First-principles data

Q: What does scalar-relativistic r²SCAN give for a neutral K atom interacting with a neutral I atom in vacuum (lowest state found, E_int/Vnn, with Vnn the nuclear repulsion energy) (remark: not checked against measurements)?
A: The screening function (0.6 Å apart) is 0.0424, the screening function (0.7 Å apart) is 0.0298, the screening function (0.8 Å apart) is 0.0219, the screening function (0.9 Å apart) is 0.0165, the screening function (1 Å apart) is 0.0127 and the screening function (1.1 Å apart) is 0.00977.

Q: What does B3LYP-D4/C-PCM with no outer waters give for [In(SO4)2(H2O)4]− in water (octahedral, singlet, ligand bound by 2 sulfuryl O; ligand, in any protonation state: sulfate)?
A: The highest harmonic wavenumber is 3774 cm-1.

Q: What does harmonic transition-state theory on optB88-vdW//rev-vdW-DF2 give for the elementary step N2H4* + F* ⟶ NH2NH* + HF* on F-precovered Mo(110) at 10.7 F per nm² (A = 1.12 nm²) (remark: the same calculation in rev-vdW-DF2 missed its lab check on clean surfaces' barriers; the layer rearranges into a higher form than its reference, and a lower one may exist; the layer has a lower arrangement that the search missed)?
A: The log10 of the forward rate constant in s⁻¹ (200 °C, per site at unit coverages) is -0.2, the log10 of the forward rate constant in s⁻¹ (300 °C, per site at unit coverages) is 2.1 and the log10 of the forward rate constant in s⁻¹ (400 °C, per site at unit coverages) is 3.7.

Task: estimate the B3LYP-D4/C-PCM result for the second transition state in the aqueous cleavage of the Si-O bond of Si(OH)2-O in the ring Si(OH)2O(Si(OH)2O)3 (a cluster model of SiO2) by F⁻ (3 further explicit waters, etchant at 1 mol/L, associative path; at this point: Si-O breaks).
Answer: Si-O distance (bond to the leaving group) 2.406 Å and magnitude of the imaginary frequency 105 cm-1

Task: estimate the HSE06 on r²SCAN geometries result for an O atom (bonded to 1 In and 2 Zn; to 1 In and 3 Zn without the defect; 1.88 Å from the defect) at interstitial H (charge +1; as a hydroxyl; nearest metals Zn at 2.4 Å, Zn at 2.5 Å, Zn at 2.6 Å, In at 2.7 Å and Zn at 2.9 Å) in InGaZnO4 in the amorphous phase (remark: such values missed their lab check; a learned potential made the glass; includes a lasting rearrangement of the glass).
Answer: quadrupole coupling C_Q of ¹⁷O 3.06 MHz

Q: What does HSE06 (relaxed in HSE06) + transition-state theory with r²SCAN prefactors give for a-In-Zn-O (In:Zn = 1:3) containing an H_i defect (structure 4, 153 atoms per cell) (remark: a learned potential made the glass; the activation energy is too high, to judge by measurements; the highest saddle's energy is only estimated)?
A: The log10 of the defect's diffusivity in cm²/s (charge +1, at 100 °C) is -14.7, the log10 of the defect's diffusivity in cm²/s (charge +1, at 200 °C) is -11.8, the log10 of the defect's diffusivity in cm²/s (charge +1, at 300 °C) is -10.0 and the log10 of the defect's diffusivity in cm²/s (charge +1, at 400 °C) is -8.7.

Q: What does rev-vdW-DF2 give for the reaction ScHCp2* → ScCp2* + H* on Al/Sc-terminated Al3Sc(111)?
A: The Sc-H distance in the transition state (breaking bond) is 2.79 Å, the magnitude of the transition state's imaginary frequency (rigid slab) is 405 cm-1, the net Bader charge on the adsorbate in the transition state is -0.63 e and the zero-point correction to the forward barrier is -0.04 eV.

Task: estimate the RPBE + a wind-force scattering model result for the jump of one host Ca atom into a neighboring Ca vacancy in CaSi (Cmcm) (3.83 Å jump with fractional vector -0.5, -0.22, -0.5) (remark: the same calculation in r2SCAN missed its lab check; the calculated sign isn't robust).
Answer: electron-wind coefficient K, the wind's effective charge times the resistivity (negative if pushed along the electron flow) (current along the jump) 8 μΩ cm

Task: estimate the DD-RSH-CAM + a hydrogenic model with r²SCAN's band mass result for Sb on Te's site in trigonal Te (P3121) (remark: an unsure finite-size correction; spin-orbit coupling matters here, and is left out; this method missed its lab check).
Answer: transition level above valence band (0/-1) 0.00 eV and transition level below conduction band (0/-1) 0.44 eV

Task: estimate the r²SCAN-D4/SMD//B3LYP-D4 result for the splitting of Ga(OH)2(H2O)-OGa(OH)2(H2O) (Ga2O3 model cluster) at the Ga–O bond by H2O2 (its O–O bond remaining unbroken) under aqueous conditions (plus 3 explicit H2O, etchant conc. 1 M, route beginning with attachment of the incoming group to the metal) (remark: this method missed its lab check; includes the metal's uptake of water; the metal may hold too few waters; forms with a further bridge, which can be much lower, were left out).
Answer: Gibbs energy of the reactant complex relative to the separated reactants (25 °C) -13.8 kJ/mol, Gibbs energy of the first intermediate relative to the separated reactants (with the bond whole and a new group other than water on the metal, 25 °C) 1.6 kJ/mol, Gibbs energy of the second intermediate relative to the separated reactants (with the bond whole and a new group other than water on the metal, 25 °C) -14.4 kJ/mol, Gibbs energy of the third transition state relative to the separated reactants (Ga-O breaks, 25 °C) 20.3 kJ/mol and Gibbs energy of the product complex relative to the separated reactants (25 °C) 2.6 kJ/mol

Q: What does HSE06-D3(BJ)//r²SCAN+rVV10 with a ωB97M-V cluster correction give for the reaction Si (second layer) + Ge (top layer) → Si (top layer) + Ge (second layer) (direct exchange between the top two layers; the two bonded atoms swap places directly, with no adatom or vacancy to help) on H-covered Ge(001)-2×1 (2.56 nm² cell) (remark: not checked against measurements)?
A: The activation barrier is 3.26 eV and the reverse barrier is 3.41 eV.

Q: What does r²SCAN-D4//ωB97X-D3(BJ) give for AsBr⁻ formation by electron attachment to gas-phase AsFBr with loss of a neutral fluorine atom (remark: not checked against measurements)?
A: The thermochemical threshold energy at 0 K is 3.04 eV.

Q: What does ωB97M-V/SMD//B3LYP-D4 with no outer waters give for [Ga(C4H4O4)(H2O)5]+ in water (octahedral, singlet, ligand bound by 1 carboxyl O; ligand, in any protonation state: succinate)?
A: The HOMO energy is -10.090 eV, the LUMO energy (may be a diffuse state) is 0.367 eV, the continuum solvation energy is -488.3 kJ/mol and the dipole moment (about the center of mass) is 22.16 D.

Task: estimate the r²SCAN+rVV10 result for the reaction N-H* + Hf(MeCp)2Me(OMe) → N-Hf(MeCp)2(OMe)* + CH4 (first ligand exchange) on β-Si3N4(0001) surface with 6.0 NH2/nm² and 6.0 NH/nm² (surface supercell of 1.50 nm²).
Answer: length of the new Hf-N bond in the product 2.10 Å

Task: estimate the B2GP-PLYP-D3(BJ)//ωB97X-D3(BJ) result for the splitting of a free SiH(NSi2H6) molecule into neutral Si(NSi2H6) and H fragments (remark: not checked against measurements).
Answer: bond dissociation energy at 0 K 3.10 eV

Task: estimate the rev-vdW-DF2 on r²SCAN+rVV10 geometries result for one triplet O2 molecule in hydrogenated amorphous silicon carbide (a-SiC:H, 42 at.% H, Si40C44H60 cell) (deepest energy well in a single cell, centered 2.45 Å from the closest atom of the undisturbed matrix, with a closest contact of 2.41 Å between O and H) (remark: not checked against measurements; the glass is a bond-switching model; the search can miss sites where the gas takes an electron or reacts).
Answer: solution energy (from the free gas, negative if bound) -0.23 eV

Q: What does PBEsol molecular dynamics give for one impact of a neutral 25 eV Ar atom on pristine (-111) facet of m-HfO2 (incident along the normal, aimed at a point 0.1 Å from the highest Hf atom, on a line that passes 1.69 Å from O at the top and 0.10 Å from Hf 0.9 Å below the top, slab at 0 K) (remark: not checked against measurements; one trajectory, not a mean)?
A: The number of the slab's bonds left broken is 0.00.

Q: What does r²SCAN-D4/SMD//B3LYP-D4 give for the aqueous reaction HF + GeF2(GeH3)2 → GeF3(GeH3) + GeH4 (undissociated molecules at 1 mol/L in pure water, no explicit solvent) (remark: checked against only a few measurements; the continuum hydrates HF too weakly)?
A: The Gibbs energy of reaction at 25 °C is -44.1 kJ/mol.

Task: estimate the transition-state theory on r²SCAN+rVV10 result for tricarbonyl(trimethylenemethane)ruthenium adsorbed on a full inhibitor layer of acetylacetone (enol) (bound by Hacac + OH* → C5H7O2* + H2O; 3.0 per nm²) on hydroxylated monoclinic ZrO2(-111) with 4.5 bridging OH nm⁻² (1.33 nm² slab cell, gas phase at 10 Pa) (remark: not checked against measurements; with estimated vibrations).
Answer: log10 of the equilibrium fractional coverage by the intact molecule, ignoring reactions (250 °C) -9.9

Q: What does rev-vdW-DF2 give for C2H4 adsorbed on bare Ir(111) (coverage 0.98 per nm², intact)?
A: The shortest bond from adsorbate C to surface Ir is 2.15 Å.

Task: estimate the r²SCAN result for an interstitial Zn impurity in hydrogenated silicon carbonitride dielectric (amorphous SiCN:H, [H] = 39 at.%) (charge state +1, averaged over the lowest-energy site in each cell) (remark: the glass is a bond-switching model).
Answer: Bader charge of Zn 0.57 e and net spin moment 1 μB

Task: estimate the PBEsol result for the band of the rock of SiH3 bonded to Si (mixed with the motion of the slab's own bonds; 2 modes per cell) at the reacting site after the step SiH4(g) → SiH3* + H* (at the two atoms of one dimer (bare Si and bare Si)) on clean Si0.75Ge0.25(001)-2×1 (simulation cell of 2.4 nm²) (remark: not checked against measurements; the product may have lower forms; rough, from few k-points).
Answer: infrared intensity (per cell, summed over both in-plane directions) 51 km/mol

Q: What does rev-vdW-DF2 give for the band of the symmetric B-H stretch of BH2 bonded to two Si (one mode per cell) at the reacting site after the step B2H6(g) → BH3* + BH3(g) (at the two atoms of one dimer (bare Si and bare Si)) on Si(001)-2×1 with adsorbed H on all spectator sites (simulation cell of 2.4 nm²) (remark: the product may have lower forms)?
A: The mean length of the stretching bonds is 1.206 Å.

Q: What does ωB97M-V//ωB97X-D3(BJ) give for the gas-phase dissociation BCl3(OMe2)⁻ (in loosely held pieces) → BCl3⁻ + Me2O (remark: not checked against measurements)?
A: The dissociation energy at 0 K is 1.85 eV.